When the (0 1 0) IrTiO4 surface (Cmmm) (t_film = 6.4 Å) is calculated with MACE-MPA-0 (machine-learned potential), the γ_surf is 0.57 J/m^2.
When ordered InAl0.5Ga0.5O3 (R3) is calculated with r2SCAN meta-GGA (remark: doubtful), the reciprocal of the direction-averaged inverse hole effective mass is 1.839 m0.
When a 2D sheet of Sn3VS8 (P-3m1) (1 layer thick) is calculated with PBE+D3(BJ) (remark: doubtful: the cell's symmetry or starting geometry may have kept it from a lower structure), the WF is 6.30 eV.
We ran GGA-PBEsol on TaTiC2 (R-3m) and found that its atomic volume is 10.5 Å³/atom.
When ordered Sn0.3Ge0.7 (Cm) is calculated with AM05 (remark: doubtful: it includes the strain energy of another functional's geometry), the E_f is 0.06 eV/atom.
We ran DFT-LDA on the (0 1 0) SiO2 surface (Cc) (t_film = 13.2 Å) and found that its ionization potential is 6.88 eV. Experimentally, SiO2 (amorphous) has an ionisation energy of 9.4 eV.
We ran GGA-PBE on ordered Mg0.25Cd0.5Zn0.25Te (Amm2) and found that its atomic volume is 34.0 Å³/atom.
When a neutral O vacancy (next to 1 Ti) in Ba3ZrTi2O9 (Cmm2) (30-atom cell) is calculated with GGA-PBEsol (remark: doubtful: the moment doesn't fit the electron count, so bands are partly filled on this k-mesh), the computed max. energy gap near E_F is 1.913 eV and the computed electronic gap between occupied and empty levels is 0.000 eV.
When the (1 0 0) Ca4PSbO surface (I4mm) (t_film = 9.1 Å) is calculated with GGA-PBEsol, the ionization potential is 2.64 eV.
When a sheet of CdCl2 (R-3m) (1 layer) is calculated with HSE06@PBE, the electron affinity (EA) is 3.70 eV.
We ran r2SCAN meta-GGA on a neutral N interstitial in cuprostibite (Cu2Sb) (24-atom supercell) and found that its density of states within about 0.4 eV of the Fermi energy is 0.310 states/eV per atom.
We ran r²SCAN+rVV10 on the (1 1 0) cubic double perovskite NbYBa2O6 surface (t_film = 12.0 Å) and found that its γ_surf is 1.58 J/m^2.